At the PBE0@PBE level, a m-zirconia(001) slab (10.6 Å film) shows an ionization energy of 8.75 eV. According to PW91, the (11-20) surface of InScZnO4 (R3m) (3.4 Å film) has an ionization energy of 5.92 eV.